Computed values

Within rSCAN, a (110) slab of NbP (I41md) (4.7 Å film) (remark: doubtful: it includes the strain energy of another functional's geometry) is found to have a surface energy of 2.09 J/m2. Within optB88-vdW, a (110) slab of K3GaP2 (C2/c) (21.8 Å film) (remark: doubtful: it includes the strain energy of another functional's geometry) is found to have a surface energy of 0.30 J/m2. A (110) slab of B2 MgSc (10.1 Å film) was studied in DFT (PBEsol), where its surface energy equals 1.15 J/m2. Within DFT (PBE), a (100) slab of FeNiSi2 (P21) (13.4 Å film) (remark: doubtful) is found to have a surface energy of 1.57 J/m2. The (11-20) surface of Ga5PAs4 (R3m) (4.0 Å film) was studied in DFT-LDA (remark: doubtful: it includes the strain energy of another functional's geometry), where its surface energy equals 0.66 J/m2. The (100) surface of Ti4CN (I-4m2) (6.2 Å film) was studied in r2SCAN meta-GGA (remark: doubtful: it includes the strain energy of another functional's geometry), where its surface energy equals 1.98 J/m2. Within PET-MAD-S 1.6 (machine-learned potential), a (110) slab of B2 MgAg (Pm-3m) (7.0 Å film) is found to have a surface energy of 0.98 J/m2. Within DFT (PBEsol), a (10-10) slab of Mg2ZnO3 (P-3m1) (5.2 Å film) is found to have a surface energy of 2.33 J/m2. Within r2SCAN meta-GGA, a (110) slab of zinc-blende TaC (17.0 Å film) is found to have a surface energy of 2.38 J/m2. In experiments on TaC (phase not stated), the mean surface energy is 1.29 J/m² (1373 K). The (010) surface of MgSn2O3 (P21/m) (8.0 Å film) was studied in DFT-LDA (remark: doubtful: it includes the strain energy of another functional's geometry), where its surface energy equals 0.73 J/m2. A (0001) slab of alpha-quartz SiO2 (5.5 Å film) was studied in r2SCAN meta-GGA (remark: doubtful: it includes the strain energy of another functional's geometry), where its surface energy equals 2.56 J/m2. As measured, SiO2 (quartz, P3121) has a mean surface energy of 0.78 J/m² (powder). Within r2SCAN meta-GGA, a (110) slab of ordered In0.5Ga0.5P (Pmn21) (10.7 Å film) is found to have a surface energy of 1.07 J/m2. A (010) slab of Sb2STe2 (C2/m) (6.2 Å film) was studied in revPBE+D3(BJ) (remark: doubtful: it includes the strain energy of another functional's geometry), where its surface energy equals 0.62 J/m2. Within r2SCAN meta-GGA, a (110) slab of Ti2Ag (I4/mmm) (4.0 Å film) is found to have a surface energy of 1.88 J/m2. The (010) surface of Ge2SiN4 (P21/m) (4.5 Å film) was studied in DFT (PBEsol), where its surface energy equals 2.47 J/m2. Within r2SCAN meta-GGA, a (100) slab of HfSiS (P4/nmm) (8.8 Å film) (remark: doubtful: it includes the strain energy of another functional's geometry) is found to have a surface energy of 1.75 J/m2. A (110) slab of Fe3NiB2 (Fmm2) (3.5 Å film) was studied in DFT (PBE) (remark: doubtful: it includes the strain energy of another functional's geometry), where its surface energy equals 2.56 J/m2. A (100) slab of RuB2 (Pmmn) (11.4 Å film) was studied in r2SCAN meta-GGA, where its surface energy equals 2.69 J/m2. The (101) surface of Bi2O2Se (I4/mmm) (7.3 Å film) was studied in SevenNet-0 (machine-learned potential), where its surface energy equals 0.35 J/m2. Within DFT (PBE), the (010) surface of YNbO4 (Imm2) (9.9 Å film) is found to have a surface energy of 0.72 J/m2. A (001) slab of MgTe (Fm-3m) (11.9 Å film) was studied in TPSS (remark: doubtful: it includes the strain energy of another functional's geometry), where its surface energy equals 0.25 J/m2. The (010) surface of CoNiGeSi (Pmc21) (11.6 Å film) was studied in DFT-LDA (remark: doubtful: it includes the strain energy of another functional's geometry), where its surface energy equals 2.47 J/m2. Within PBE+D3(BJ), a (11-20) slab of CuPt-ordered InP0.5As0.5 (R3m) (4.2 Å film) (remark: doubtful: it includes the strain energy of another functional's geometry) is found to have a surface energy of 0.63 J/m2. Within r2SCAN meta-GGA, the (110) surface of FeTi2S4 (C2/m) (9.5 Å film) (remark: doubtful: it includes the strain energy of another functional's geometry) is found to have a surface energy of 1.01 J/m2.